First-principles data

[rev-vdW-DF2] IrCp(CO)2 adsorbed on Ir(211) precovered with 7.7 CO per nm², 1.82 nm² cell (remark: this method missed its lab check on clean surfaces; an adsorbate's ring lies on the surface, and has nearly left its metal; an adsorbed state may be short-lived): adsorption energy (negative if bound) = -2.93 eV
[rev-vdW-DF2] O2 on Al-terminated Ni2Al3(10-11) (remark: this method missed its lab check; some starts fell apart, so it may be short-lived): adsorption energy (negative if bound) = -3.95 eV, formation energy (against H2O(g) and H2(g)) = 0.90 eV